compound; system; method; remark; calculated mean energy of the minority-spin Pb s level in the gap (above the valence band edge) [eV]; calculated bottom of the minority-spin Pb s level in the gap (above the valence band edge) [eV]; calculated top of the minority-spin Pb s level in the gap (above the valence band edge) [eV]; filling of the minority-spin Pb s level in the gap [%]; share on Pb of the minority-spin Pb s level in the gap [%]
monoclinic β-Ga2O3 (C2/m) with 8.33% of the Ga atoms replaced by Pb (3.2×10²¹ cm⁻³); r2SCAN cell dimensions of the dopant-free crystal, periodic neutral dopants on 6-coordinate sites with O ligands, local point group m, spin-orbit effects excluded; HSE06 on r²SCAN geometries; not checked against measurements; 4.09; 3.76; 4.25; 0.0; 41